With WC, we obtain for a (110) thin film of RhPd (approx. thickness: 8 Å, orientation: {100} (parent cubic basis), substitution: Ag for outermost Pd) a density of states within about 0.2 eV of the Fermi energy of 1.684 states/eV per atom.
With DFT-PBEsol, we obtain for a (0001) film of Al2O3 (about 9 Å thick, with Sc for the outermost Al) a VBM depth below vacuum of 3.0 eV.